Simulation summary

[r2SCAN+rVV10] (101) surface of α-cristobalite SiO₂ with 4.9 Q³ silanols/nm², band of the bend of OH bonded to Hf and Si (one mode per cell) at the reacting site before the step O-HfCl2(OH)* + H2O → O-HfCl(OH)2* + HCl (earlier: HfCl4 binds at O-H and loses Cl as HCl, then H2O replaces the grafted group's Cl with OH, releasing HCl), cell area 1.6 nm² (remark: such values missed their lab check in r2SCAN+rVV10): harmonic vibrational frequency = 1048 cm-1
[r²SCAN] hafnia [Pca2₁], complex formed by H in an interstitial position and H in an interstitial position (Hᵢ–Hᵢ), charge -2, C1 symmetry, local vibrational mode: the 6th highest of 6, shared by the defect's H and H: harmonic frequency = 908 cm-1